Computed values

crystal; symmetry; system; method; density [g/cm³]; cohesive energy [eV/atom]; states at Fermi level [per eV per atom]
ZnMg; Fd-3m; NM calculation; r²SCAN; 4.33; 1.55; 0.307